At the RPBE level, the (112̄0) face of WC-type NV (thickness t = 5.5 Å) (remark: doubtful: it includes the strain energy of another functional's geometry) shows a γ_surf of 2.93 J/m2.
At the LDA level, the (100) surface of LaPdGa3 (I-4m2) (8.5 Å film) shows a γ_surf of 1.29 J/m2.
According to PBEsol, the (112̄0) face of HfN₂V (P6̄m2) (thickness t = 8.8 Å) has a γ_surf of 2.34 J/m2.
At the PBEsol level, the (111) surface of L12 NbCo3 (Pm-3m) (6.2 Å film) shows a γ_surf of 3.03 J/m2.
According to LDA, the (112̄0) face of CuPt-ordered In₀.₅Ga₀.₅P (thickness t = 6.0 Å) (remark: doubtful: it includes the strain energy of another functional's geometry) has a γ_surf of 0.88 J/m2.
According to PBEsol, the (11-20) surface of ZrTaNb2N4 (P3m1) (4.5 Å film) has a γ_surf of 2.75 J/m2.
At the RPBE level, the (100) face of FeMn₂Sn (Ama2) (thickness t = 4.2 Å) (remark: doubtful: it includes the strain energy of another functional's geometry) shows a γ_surf of 1.05 J/m2.
According to optB88-vdW, the (001) face of pyrite-type As₂Pd (thickness t = 12.0 Å) (remark: doubtful: it includes the strain energy of another functional's geometry) has a γ_surf of 1.01 J/m2.